First-principles data

[PBEsol] Nb3Ru2Tc2Zn2 (I4/mmm, tetragonal): K_0 = 222 GPa